Calculated properties

At the rev-vdW-DF2 level, the reaction SiH2Cl* → SiHCl* + H* on Ru(0001) (remark: this method missed its lab check) shows an E<sub>TS</sub> − E<sub>IS</sub>, with the adsorbed reactant as initial state of 0.20 eV. At the RPBE//rev-vdW-DF2 level, the reaction MoF* → Mo* + F* on Mo(110) precovered with 8.9 C per nm² (1.12 nm² cell) (remark: the surface itself rearranges; the layer rearranges into a higher form than its reference, and a lower one may exist; the layer has a lower arrangement that the search missed; the barrier may be too high, as the path starts above the reactants' lowest state; may include a further rebuilding of the surface; the barrier may be too low, as DFT didn't follow the whole path) shows an E<sub>TS</sub> − E<sub>IS</sub>, with the adsorbed reactant as initial state of 0.96 eV.